* crystalline InAlP2 (P-4m2) with 3.4×10²⁰ cm⁻³ of Zn impurities at 3.12% Al-site occupancy, ordered alloy, periodic array of neutral dopants, at the undoped r2SCAN lattice, no spin-orbit coupling: r²SCAN (remark: the same calculation in HSE06 missed its lab check) hole optical effective mass along c from the rigid bands of the pristine host at equal carrier density 0.715 m₀, optical mass for E ⊥ c in the rigid-band model of the undoped crystal at matched hole density 0.541 m₀
* crystalline InAlP2 (P-4m2) with 3.4×10²⁰ cm⁻³ of Si impurities at 3.12% In-site occupancy, ordered alloy, periodic array of neutral dopants, at the undoped r2SCAN lattice, no spin-orbit coupling: LAK on r2SCAN geometries (remark: the same calculation in HSE06 missed its lab check) cc component of the optical mass tensor for undoped host bands rigidly filled to the same electron density 0.331 m₀, optical mass tensor component normal to c for undoped host bands rigidly filled to the same electron density 0.555 m₀
* GaN:Hf (P63mc, [Hf] = 1.2×10²¹ cm⁻³, 2.78% of Ga sites), periodic array of neutral dopants, at the undoped r2SCAN lattice, no spin-orbit coupling: r²SCAN (remark: the same calculation in HSE06 missed its lab check) cc component of the optical mass tensor for undoped host bands rigidly filled to the same electron density 0.429 m₀, optical mass tensor component normal to c for undoped host bands rigidly filled to the same electron density 0.482 m₀
* α-Ga2O3 (R-3c) doped with H on 2.08% of the O sites (1.3×10²¹ cm⁻³), periodic array of neutral dopants, at the undoped r2SCAN lattice, no spin-orbit coupling: LAK on r2SCAN geometries (remark: the same calculation in HSE06 missed its lab check) cc component of the optical mass tensor for undoped host bands rigidly filled to the same electron density 0.455 m₀, optical mass tensor component normal to c for undoped host bands rigidly filled to the same electron density 0.430 m₀
* crystalline GaAlAs2 (P-4m2) with 3.4×10²⁰ cm⁻³ of Si impurities at 3.12% Al-site occupancy, ordered alloy, periodic array of neutral dopants, at the undoped r2SCAN lattice, no spin-orbit coupling: TASK on r2SCAN geometries (remark: the same calculation in HSE06 missed its lab check) cc component of the optical mass tensor for undoped host bands rigidly filled to the same electron density 0.320 m₀, optical mass tensor component normal to c for undoped host bands rigidly filled to the same electron density 0.265 m₀
* Zn2SnO4 (P4122) with F on 6.25% of the O sites (3.1×10²¹ cm⁻³), periodic array of neutral dopants, site beside 3 Zn and 1 Sn, at the undoped r2SCAN lattice, site symmetry 1, no spin-orbit coupling: TASK on r2SCAN geometries (remark: the same calculation in HSE06 missed its lab check; another form is close in energy, and other methods may prefer it) cc component of the optical mass tensor for undoped host bands rigidly filled to the same electron density 0.599 m₀, optical mass tensor component normal to c for undoped host bands rigidly filled to the same electron density 0.630 m₀
* anatase TiO2:H (I41/amd) with H_O on 3.12% of O sites, 1.8×10²¹ cm⁻³, periodic array of neutral dopants, at the undoped r2SCAN lattice, no spin-orbit coupling: TASK on r2SCAN geometries (remark: the same calculation in HSE06 missed its lab check) cc component of the optical mass tensor for undoped host bands rigidly filled to the same electron density 13.3 m₀, optical mass tensor component normal to c for undoped host bands rigidly filled to the same electron density 0.774 m₀
* Zr-doped Zn2SnO4 (P4122) with 3.12% of the Zn sites substituted (7.7×10²⁰ cm⁻³), periodic array of neutral dopants, site beside 6 O, at the undoped r2SCAN lattice, site symmetry 2, no spin-orbit coupling: LAK on r2SCAN geometries (remark: the same calculation in HSE06 missed its lab check; another form is close in energy, and other methods may prefer it) cc component of the optical mass tensor for undoped host bands rigidly filled to the same electron density 0.460 m₀, optical mass tensor component normal to c for undoped host bands rigidly filled to the same electron density 0.470 m₀
* InN:Se (P63mc, [Se] = 2.0×10²¹ cm⁻³, 6.25% of N sites), periodic array of neutral dopants, at the undoped r2SCAN lattice, no spin-orbit coupling: TASK on r2SCAN geometries (remark: the same calculation in HSE06 missed its lab check) cc component of the optical mass tensor for undoped host bands rigidly filled to the same electron density 0.498 m₀, optical mass tensor component normal to c for undoped host bands rigidly filled to the same electron density 0.539 m₀
* α-Ga2O3 (R-3c) with 1.56 % of the Ga atoms substituted by Ge, i.e. 6.5×10²⁰ Ge per cm³, periodic array of neutral dopants, at the undoped r2SCAN lattice, no spin-orbit coupling: r²SCAN (remark: the same calculation in HSE06 missed its lab check) cc component of the optical mass tensor for undoped host bands rigidly filled to the same electron density 0.385 m₀, optical mass tensor component normal to c for undoped host bands rigidly filled to the same electron density 0.368 m₀
* 2H-MoS2:N (P63/mmc, [N] = 5.8×10²⁰ cm⁻³, 1.56% of S sites), bulk layered crystal, periodic array of neutral dopants, at the undoped r2SCAN+rVV10 lattice, no spin-orbit coupling: TASK on r2SCAN+rVV10 geometries (remark: the same calculation in HSE06 missed its lab check) hole optical effective mass along c from the rigid bands of the pristine host at equal carrier density 1.05 m₀, optical mass for E ⊥ c in the rigid-band model of the undoped crystal at matched hole density 0.727 m₀
* crystalline GaAlAs2 (P-4m2) with 3.4×10²⁰ cm⁻³ of Se impurities at 1.56% As-site occupancy, ordered alloy, periodic array of neutral dopants, at the undoped r2SCAN lattice, no spin-orbit coupling: r²SCAN (remark: the same calculation in HSE06 missed its lab check) cc component of the optical mass tensor for undoped host bands rigidly filled to the same electron density 0.337 m₀, optical mass tensor component normal to c for undoped host bands rigidly filled to the same electron density 0.254 m₀
* 2H-WSe2:Sb (P63/mmc, [Sb] = 3.2×10²⁰ cm⁻³, 1% of Se sites), bulk layered crystal, periodic array of neutral dopants, at the undoped r2SCAN+rVV10 lattice, no spin-orbit coupling: TASK on r2SCAN+rVV10 geometries (remark: the same calculation in HSE06 missed its lab check) hole optical effective mass along c from the rigid bands of the pristine host at equal carrier density 0.917 m₀, optical mass for E ⊥ c in the rigid-band model of the undoped crystal at matched hole density 0.777 m₀
* γ-InSe (R3m) with 3.12 % of the Se atoms substituted by Cl, i.e. 5.3×10²⁰ Cl per cm³, bulk layered crystal, periodic array of neutral dopants, site beside 3 In (in its layer's upper half, along z), at the undoped r2SCAN+rVV10 lattice, no spin-orbit coupling: HSE06 on r2SCAN+rVV10 geometries (remark: this method missed its lab check) cc component of the optical mass tensor for undoped host bands rigidly filled to the same electron density 0.320 m₀, optical mass tensor component normal to c for undoped host bands rigidly filled to the same electron density 0.336 m₀
* Si-doped Zn2SnO4 (P4122) with 3.12% of the Zn sites substituted (7.7×10²⁰ cm⁻³), periodic array of neutral dopants, site beside 4 O, at the undoped r2SCAN lattice, site symmetry 2, no spin-orbit coupling: r²SCAN (remark: the same calculation in HSE06 missed its lab check; another form is close in energy, and other methods may prefer it) cc component of the optical mass tensor for undoped host bands rigidly filled to the same electron density 0.465 m₀, optical mass tensor component normal to c for undoped host bands rigidly filled to the same electron density 0.474 m₀
* R3m-phase InGaZnO4 doped on the O site at Br/(Br + O) = 6.25 at.% (3.1×10²¹ Br atoms/cm³), crystal with Ga and Zn in separate layers, periodic array of neutral dopants, site beside 1 Ga and 3 Zn, at the undoped r2SCAN lattice, site symmetry 3m, no spin-orbit coupling: HSE06 on r2SCAN geometries (remark: this method missed its lab check; the structure may be peculiar to so small a cell) cc component of the optical mass tensor for undoped host bands rigidly filled to the same electron density 1.05 m₀, optical mass tensor component normal to c for undoped host bands rigidly filled to the same electron density 0.532 m₀
* γ-InSe (R3m) with 3.12 % of the In atoms substituted by Cd, i.e. 5.3×10²⁰ Cd per cm³, bulk layered crystal, periodic array of neutral dopants, site beside 3 Se and 1 In (in its layer's lower half, along z), at the undoped r2SCAN+rVV10 lattice, site symmetry 3m, no spin-orbit coupling: LAK on r2SCAN+rVV10 geometries (remark: the same calculation in HSE06 missed its lab check; another form is close in energy, and other methods may prefer it) hole optical effective mass along c from the rigid bands of the pristine host at equal carrier density 0.254 m₀, optical mass for E ⊥ c in the rigid-band model of the undoped crystal at matched hole density 1.41 m₀
* R3m phase of InGaZnO4 with titanium impurities occupying 4% of the indium lattice sites (4.9×10²⁰ per cm³), crystal with Ga and Zn in separate layers, periodic array of neutral dopants, at the undoped r2SCAN lattice, no spin-orbit coupling: r²SCAN (remark: the same calculation in HSE06 missed its lab check) cc component of the optical mass tensor for undoped host bands rigidly filled to the same electron density 0.355 m₀, optical mass tensor component normal to c for undoped host bands rigidly filled to the same electron density 0.354 m₀
* 2H-WS2:Sb (P63/mmc, [Sb] = 7.7×10²⁰ cm⁻³, 2.08% of S sites), bulk layered crystal, periodic array of neutral dopants, at the undoped r2SCAN+rVV10 lattice, no spin-orbit coupling: HSE06 on r2SCAN+rVV10 geometries (remark: this method missed its lab check) hole optical effective mass along c from the rigid bands of the pristine host at equal carrier density 0.889 m₀, optical mass for E ⊥ c in the rigid-band model of the undoped crystal at matched hole density 0.682 m₀
* SnO2 (P42/mnm) with I on 2.08% of the O sites (1.1×10²¹ cm⁻³), periodic array of neutral dopants, at the undoped r2SCAN lattice, site symmetry m, no spin-orbit coupling: r²SCAN (remark: the same calculation in HSE06 missed its lab check; another form is close in energy, and other methods may prefer it) cc component of the optical mass tensor for undoped host bands rigidly filled to the same electron density 0.356 m₀, optical mass tensor component normal to c for undoped host bands rigidly filled to the same electron density 0.435 m₀
* InAlP2 (P-4m2) with Mg on 6.25% of the In sites (6.8×10²⁰ cm⁻³), ordered alloy, periodic array of neutral dopants, at the undoped r2SCAN lattice, no spin-orbit coupling: TASK on r2SCAN geometries (remark: the same calculation in HSE06 missed its lab check) hole optical effective mass along c from the rigid bands of the pristine host at equal carrier density 0.723 m₀, optical mass for E ⊥ c in the rigid-band model of the undoped crystal at matched hole density 0.613 m₀
* R3m-phase InGaZnO4 doped on the Zn site at Sc/(Sc + Zn) = 11.1 at.% (1.4×10²¹ Sc atoms/cm³), crystal with Ga and Zn in separate layers, periodic array of neutral dopants, at the undoped r2SCAN lattice, no spin-orbit coupling: HSE06 on r2SCAN geometries (remark: this method missed its lab check) cc component of the optical mass tensor for undoped host bands rigidly filled to the same electron density 0.534 m₀, optical mass tensor component normal to c for undoped host bands rigidly filled to the same electron density 0.424 m₀